Simulation summary

| crystal | system | theory | remark | result |
|---|---|---|---|---|
| gaseous VCl3(NEt2) | name: trichloro(diethylamido)vanadium | G0W0@ωB97X-D3(BJ)//ωB97X-D3(BJ) | not checked against measurements | binding energy of occupied level 25 (counted from the highest, with levels of like energy grouped) 24.5 eV; binding energy of occupied level 26 (counted from the highest, with levels of like energy grouped) 24.6 eV; binding energy of occupied level 27 (counted from the highest, with levels of like energy grouped) 24.7 eV; binding energy of occupied level 28 (counted from the highest, with levels of like energy grouped) 24.8 eV; binding energy of occupied level 29 (counted from the highest, with levels of like energy grouped) 28.5 eV |
| gaseous Rh(iPr-amd)(C2H4) | name: (N,N'-diisopropylacetamidinato)(ethylene)rhodium | G0W0@ωB97X-D3(BJ)//ωB97X-D3(BJ) | not checked against measurements | binding energy of occupied level 25 (counted from the highest, with levels of like energy grouped) 20.1 eV; binding energy of occupied level 26 (counted from the highest, with levels of like energy grouped) 22.2 eV; binding energy of occupied level 27 (counted from the highest, with levels of like energy grouped) 23.5 eV; binding energy of occupied level 28 (counted from the highest, with levels of like energy grouped) 24.9 eV; binding energy of occupied level 29 (counted from the highest, with levels of like energy grouped) 26.7 eV; binding energy of occupied level 30 (counted from the highest, with levels of like energy grouped) 28.9 eV |
| gaseous Ir(acac)(CO) | name: (acetylacetonato)(carbonyl)iridium | G0W0@ωB97X-D3(BJ)//ωB97X-D3(BJ) | not checked against measurements | binding energy of occupied level 25 (counted from the highest, with levels of like energy grouped) 25.1 eV; binding energy of occupied level 26 (counted from the highest, with levels of like energy grouped) 32.1 eV; binding energy of occupied level 27 (counted from the highest, with levels of like energy grouped) 33.7 eV |